We ran r2SCAN+SOC on FeInB₂O₆ (#148) (remark: not the ground state) and found that its largest single-site spin moment (m_max) is 4.190 μ_B and its largest magnitude of the atomic orbital moment μ_L is 0.013 μ_B.